| Compound | Space group | Case | Theory | Remark | Result |
|---|---|---|---|---|---|
| 2H-WSe$_2$ | - | $\mathrm{H_{i}}$–$\mathrm{V_{Se}}$ center, 2H polytype, at the measured lattice, charge 0, Cs symmetry, local vibrational mode: the highest of 3 | DFT-r2SCAN | - | H→D isotope shift of the defect's harmonic vibrational frequency -349.0 cm⁻¹; ν(H)/ν(D) (harmonic, H → D at the defect) 1.411 |
| α-quartz SiO2 | P3221 | S on O's site next to interstitial Na, charge 0, spin 1/2, about C1 symmetry, nucleus: S with 2 Si at 2.06 to 2.24 Å and 1 Na at 2.69 Å, part of the defect, 2.24 Å from the atom with the most spin | PBEsol on HSE06 geometries | the isotropic part lacks core polarization | A$_{iso}$(³³S) 15.0 MHz; ³³S anisotropic hf interaction constant b (A$_{parallel}$ = a$_{iso}$ + 2b) 2.97 MHz |
| free-standing (111) slab of polar orthorhombic (Pca21) HfO$_2$ with 10 cation layers | - | polar axis c, with 4 H2O taken up on each face and 1 × (H⁺ taken off on the positive face and H⁺ added on the negative face) per 45 Å² cell | r2SCAN+rVV10 | not checked against measurements | cation interlayer distance d_1,2, counted from the positive polar face 2.943 Å; cation interlayer distance d_2,3, counted from the positive polar face 2.939 Å; cation interlayer distance d_3,4, counted from the positive polar face 2.939 Å; cation interlayer distance d_4,5, counted from the positive polar face 2.939 Å; cation interlayer distance d_5,6, counted from the positive polar face 2.939 Å; cation interlayer distance d_6,7, counted from the positive polar face 2.939 Å |
| GaAs | F$\bar{4}$3m, No. 216 | ordered alloy with selenium at a site fraction x = 1/8 on the arsenic sublattice, neutral Ga8As7Se cell of symmetry F-43m, in tension along [111], other stresses relaxed | DFT-PBEsol | not checked against measurements; earlier instabilities weren't tested | tensile σ$_{ideal}$ (first true-stress peak) 10.0 GPa; engineering tensile strain at peak stress 13.8 %; ideal tensile strength change (σ$_{alloy}$ − σ$_{host}$)/σ$_{host}$ -21.8 % |
| surface step OH_ads → H_ads + O_ads on tetragonal WSi$_2$(112) (Si-terminated) with 14.5 O per nm² preadsorbed | - | 1.24 nm² cell | optB88-vdW//rev-vdW-DF2 | not checked against measurements; the surface itself rearranges; the layer rearranges into a higher form than its reference, and a lower one may exist; the layer rearranges into a lower form than its reference; the layer has a lower arrangement that the search missed; may include a further rebuilding of the surface | Δ$_r$E for separately adsorbed species 0.05 eV |
| amorphous InGaZnO_x (In/Ga/Zn molar ratio 1/3/6) | - | Zn atom (bonded to 4 O; 3.72 Å from the defect) at interstitial H (charge -1; as H on metal; nearest metals Ga at 1.6 Å, Ga at 2.0 Å, Ga at 2.9 Å, In at 3.0 Å and Zn at 3.3 Å) | LAK on r2SCAN geometries | such values missed their lab check; a learned potential made the glass; usually not the lowest form at this charge | C_Q(⁶⁷Zn) -16.2 MHz |
| Au | Fm$\bar{3}$m, No. 225 | freestanding 0.71-nm-thick (111)-oriented thin film, 3 atomic layers, with 6.8 N atoms/nm² adsorbed in an ordered layer on the top face, 300 K, current along [1-21] | DFT-r2SCAN | not checked against measurements; the adsorbed layer is unstable against desorbing as molecules | ballistic conductance per unit width at E − E$_F$ = -0.2 eV 5.28 G₀/nm; ballistic conductance per unit width at E − E$_F$ = -0.1 eV 5.50 G₀/nm; ballistic conductance per unit width at E − E$_F$ = +0.1 eV 5.10 G₀/nm; ballistic conductance per unit width at E − E$_F$ = +0.2 eV 3.82 G₀/nm |
| CF4 adsorbed on fluorinated bixbyite In2O3(111), with 3.4 bridging F per nm² | - | coverage 0.56 per nm², intact | r2SCAN+rVV10 | not checked against measurements | ΔE$_{ads}$ (negative means binding) -0.41 eV |
| SiBr$_3$N(CH$_3$)$_2$ adsorbed on the (110) facet of tetragonal-phase MoSi$_2$ terminated by molybdenum and silicon | - | - | detailed balance with unit sticking on RPBE//rev-vdW-DF2 | the same calculation in rev-vdW-DF2 missed its lab check on binding energies; an adsorbate has partly split | log10 of the rate constant for desorption in s⁻¹ at 200 °C 11.7; log10 of the rate constant for desorption in s⁻¹ at 300 °C 12.7; log10 of the rate constant for desorption in s⁻¹ at 400 °C 13.3 |
| adsorbate-free Rh(111) | - | reaction ZnEt* → Zn* + Et* (further dissociation; following ZnEt2 → ZnEt* + Et*; the grafted Zn is bonded to three Rh of the surface), 0.99 nm² cell | r2SCAN+rVV10 | r2SCAN+rVV10's magnetism here may be an artefact | q$_{Bader}$ of the reacting Rh atom at the TS 0.06 e; q$_{Bader}$ of the reacting Zn atom at the TS 0.42 e; q$_{Bader}$ of the reacting C atom at the TS -0.12 e |
| NbSi$_2$ | P6$_2$22, No. 180 | freestanding [10$\bar{1}$0]-oriented nanowire, 0.97 nm in diameter,, 42 atoms per repeat, as Nb14Si28 | DFT-r2SCAN | - | density of states at the Fermi level 0.386 states/(eV atom) |
| amorphous HfO2 on amorphous In3GaZn2O8 | - | Hf atom (bonded to 6 O at 2.05 to 2.14 Å; 2.3 Å from the defect's centre; 1.2 Å into the amorphous HfO2 from the interface) at an O vacancy (charge +2; 0.7 Å into the amorphous In3GaZn2O8 from the interface) in a stack | r2SCAN ΔSCF on HSE06 geometries | atoms' shifts narrowly missed their lab check; one small model of the interface; the frozen core made Hf's shifts 21% too large in test molecules | E$_B$(Hf 4f, with defect) − E$_B$(Hf 4f, same atom without defect) 0.46 eV |
| Ta | Im$\bar{3}$m, No. 229 | randomly distributed substitutional Ag on Ta sites, 6.0 per 100 lattice sites | r2SCAN on PBEsol geometries | - | approximate percentage of the projected density of states at E$_F$ on Ta atoms 98 %; approximate percentage of the projected density of states at E$_F$ on Ag atoms 2 % |
| adsorbate-free Mo(110) | - | Cl atom (bonded to 3 Mo of the surface; one of 2 alike) of reacted AlMeCl2 (split into CH3Al (on Mo) and 2 × Cl (on Mo)), coverage 0.89 per nm² | RPBE ΔSCF on r2SCAN+rVV10 geometries | not checked against measurements; other products may be lower | core-level Cl 2p3/2 binding-energy shift (relative to Cl bonded to Al in gaseous AlMeCl2, after adding the adsorbate-free surface's work function) -1.87 eV |
| 180° domain wall on the (010) plane of Pca2_1 Hf$_{0.833}$La$_{0.083}$Ta$_{0.083}$O$_2$ | - | with the tetragonal pattern kept and the polar layers in register, one random arrangement of 216 sites | r2SCAN+rVV10 | not checked against measurements | domain wall formation energy per unit area 302 mJ/m²; mean DW motion barrier, flat wall, one step, O kept in its cation tetrahedron 86 mJ/m² |
| AlN(0001) at θ(F) = 0.75 ML with respect to top-layer Al, with 6.0 × 10¹⁴ HF cm⁻² adsorbed | - | 1.00 nm² cell | r2SCAN+rVV10 | a rebuilt layer, which a real surface needn't reach; the polar slab has an unscreened field | vacuum-level shift ΔE$_{vac}$ from the unmodified surface, with the slab-interior potential as reference -0.25 eV |
| wurtzite ZnO with Be on 8.33% of the cation sites | - | (0001) film at 0% biaxial strain, one quasi-random Zn44Be4O48 cell, uniform polarization reversal through the layered hexagonal structure | HSE06 on r2SCAN+rVV10 geometries | not checked against measurements | polarization switching barrier 264.1 meV per formula unit |
| amorphous In-Zn-O with In:Zn = 5:1 | - | O atom (bonded to 3 In and 1 Zn; 2.85 Å from the defect) at interstitial H (charge -1; as H on metal; nearest metals In at 1.9 Å, In at 1.9 Å, In at 3.1 Å, In at 3.3 Å and Zn at 3.4 Å) | DFT-r2SCAN | not checked against measurements; a learned potential made the glass; usually not the lowest form at this charge; without the cell's charged background, about 0.2 eV higher per unit of positive charge; with the core hole its sign may differ | initial-state O 1s binding energy relative to the average for oxygen in the defect-free film -0.19 eV; initial-state chemical shift of the O 1s XPS binding energy from the same atom's defect-free value -0.28 eV |
| reaction Ru(acac)3* → Ru(CH$_3$C(O)CHC(CH$_2$)O)(acac)2* + H* on Ru(0001) precovered with 15.7 Si per nm² | - | 1.59 nm² cell, acac: acetylacetonate | harmonic transition-state theory on RPBE//rev-vdW-DF2 | the search may have missed a lower arrangement of the layer; the reactant is unbound in this method, so this means little | base-10 logarithm of the forward reaction rate constant in s⁻¹ at 200 °C 5.1; base-10 logarithm of the forward reaction rate constant in s⁻¹ at 300 °C 6.3; base-10 logarithm of the forward reaction rate constant in s⁻¹ at 400 °C 7.3 |
| amorphous InGaZnO_x (In/Ga/Zn molar ratio 1/3/2) | - | O atom (bonded to 2 Ga and 1 Zn; to 2 Ga and 2 Zn without the defect; 2.25 Å from the defect) at an O vacancy holding one H (charge -1; as H on metal; the missing O was bonded to 2 Ga and 2 Zn; nearest metals Ga at 1.8 Å, Zn at 2.2 Å, Ga at 2.4 Å, Zn at 3.3 Å and Ga at 3.6 Å) | DFT-r2SCAN | such values missed their lab check; a learned potential made the glass; metals trap two of the electrons, and in HSE06 such forms are almost never as stable as charge +1 | ¹⁷O quadrupolar coupling constant C_Q 5.78 MHz; asymmetry parameter of the nuclear quadrupole interaction 0.49 |
| the gas-phase insertion RuCl4 + SiH2 → Ru(SiH2Cl)Cl3 | - | - | ωB97X-D3(BJ) | - | Ru–Cl distance in the product (broken bond) 3.45 Å; Mayer bond order of the broken Ru-Cl bond in the product 0.06; length of the newly formed Ru–Si bond in the product 2.33 Å; Mayer bond order between the newly bonded Ru and Si atoms in the product 0.93; length of the newly formed Si–Cl bond in the product 2.05 Å; Mayer bond order between the newly bonded Si and Cl atoms in the product 1.14 |
| amorphous InGaZnO_x (In/Ga/Zn molar ratio 5/1/6) | - | O atom (bonded to 1 In, 1 Ga and 1 Zn; 2.89 Å from the defect) (the higher in shift of 2 such) at an O vacancy (charge 0; the missing O was bonded to 4 Zn; nearest metals Zn at 1.6 Å, Zn at 1.6 Å, Zn at 1.7 Å, Zn at 2.1 Å and Ga at 3.5 Å) | DFT-r2SCAN | not checked against measurements; a learned potential made the glass; with the core hole its sign may differ | initial-state O 1s binding energy relative to the average for oxygen in the defect-free film 0.37 eV; initial-state chemical shift of the O 1s XPS binding energy from the same atom's defect-free value -0.07 eV |
| otherwise clean pseudomorphic Si$_{0.5}$Ge$_{0.5}$(001)-2×1 on Si (−2.0% in-plane strain) | - | reaction SbH* → Sb* + H* (decomposition of an adsorbed fragment; the group's H moves to a surface Ge atom that is bonded to its site) bridging neighbouring atoms of two dimers in one row (Si and Si), 2.36 nm² cell | transition-state theory on r2SCAN+rVV10 | this method missed its lab check on barriers; one random arrangement of the alloy; the reference surface relaxed to a lower form | log10 of the rate constant in s⁻¹ at 400 °C 8.6; log10 of the rate constant in s⁻¹ at 600 °C 9.5; log10 of the rate constant in s⁻¹ at 800 °C 10.1; log10 of the rate constant in s⁻¹ at 1000 °C 10.5 |
| homogeneous gas-phase protolytic reaction between Ta(CH$_3$)$_3$Cl$_2$ and PH$_3$ producing Ta(CH$_3$)$_2$(PH$_2$)Cl$_2$ and CH$_4$ | - | - | transition-state theory with Eckart tunneling on r2SCAN-D4//ωB97X-D3(BJ) | the same calculation in ωB97M-V missed its lab check on rates | common logarithm of the high-pressure limiting rate coefficient in cm³ molecule⁻¹ s⁻¹ at 100 °C -26.5; common logarithm of the high-pressure limiting rate coefficient in cm³ molecule⁻¹ s⁻¹ at 200 °C -23.9; common logarithm of the high-pressure limiting rate coefficient in cm³ molecule⁻¹ s⁻¹ at 300 °C -22.1; common logarithm of the high-pressure limiting rate coefficient in cm³ molecule⁻¹ s⁻¹ at 400 °C -20.8 |
| amorphous InGaZnO_x (In/Ga/Zn molar ratio 3/1/1) | - | Ga atom (bonded to 5 O at 1.91 to 1.97 Å), defect-free, quenched sample 8 | LAK on r2SCAN geometries | such values missed their lab check; a learned potential made the glass | ⁷¹Ga QCC (C_Q) 19.6 MHz |
| (0001) face of beta-Si$_3$N$_4$ carrying 6.0 OH sites and 6.0 NH sites per nm² | - | band of the bend of OH bonded to Si (mixed with the antisymmetric Si-N stretch of NH bonded to two Si; Si-O stretch of OH bonded to Si; 9 modes per cell), 1.5 nm² cell | DFT-PBEsol | not checked against measurements; rough, from few k-points | in-plane infrared intensity I$_x$ + I$_y$ per cell 530 km/mol |
| amorphous Ga-Zn-O with Ga:Zn = 5:1 | - | Zn atom (bonded to 4 O; 3.81 Å from the defect) at an O vacancy (charge +2; the missing O was bonded to 3 Ga and 1 Zn; nearest metals Ga at 1.9 Å, Ga at 2.3 Å, Zn at 2.5 Å, Ga at 2.8 Å and Ga at 3.0 Å) | LAK on r2SCAN geometries | such values missed their lab check; a learned potential made the glass; includes a lasting rearrangement of the glass | C_Q(⁶⁷Zn) -21.0 MHz |
| Ti_Ni at the NiAl(110)//Ru(0001) CSL interface | - | one solute atom per 0.93 nm², matched at 8:15 surface cells, rotated by 30°, Ru strained by -0.2% and -2.2% | DFT-r2SCAN | not checked against measurements; an idealized interface, with no sites tried inside the Ru; the conductor would break within itself first | ΔE$_{seg}$ (substitutional in bulk NiAl → Ru fracture surface, negative means binding) -1.53 eV |
| amorphous In-Ga-Zn oxide (In:Ga:Zn = 2:1:3) | - | Zn atom (bonded to 4 O at 1.95 to 2.04 Å), defect-free, quenched sample 6 | LAK on r2SCAN geometries | such values missed their lab check; a learned potential made the glass | C_Q(⁶⁷Zn) 20.3 MHz |
| hydroxylated β-Ga2O3(010), with 5.8 terminal OH and 5.8 bridging OH per nm² | - | F atom (bonded to Mo; F-Mo 1.86 Å) of intact adsorbed MoF6, coverage 0.73 per nm² | r2SCAN ΔSCF on r2SCAN+rVV10 geometries | not checked against measurements; at best metastable, as a reacted form is lower; a bond of the surface opens | initial-state contribution to the fluorine 1s chemical shift from fluorine bonded to molybdenum in MoF$_6$ vapour -1.58 eV |
| homogeneous gas-phase protolytic reaction between Al(C$_2$H$_5$)$_3$ and CH$_3$SH producing Al(C$_2$H$_5$)$_2$(CH$_3$S) and C$_2$H$_6$ | - | - | CCSD(T)//ωB97X-D3(BJ) | - | ΔH$_{rxn}$ at 298 K -124.3 kJ/mol |
| a shorted capacitor of polar (Pca21) Hf0.5Zr0.5O2 (001) between W(110) electrodes | - | 8 cation planes thick, ordered alloy, bcc W strained to fit the film, abrupt single-domain model, polarization counted from cubic fluorite, with 1/2 O removed for each outermost cation at its top interface, at the bottom electrode | r2SCAN+rVV10 | this method missed its lab check; includes any change in the interface's bonding | Φ$_n$(P away from electrode) − Φ$_n$(P toward electrode) -0.58 eV; effective charge-screening length l$_{eff}$ -0.046 Å |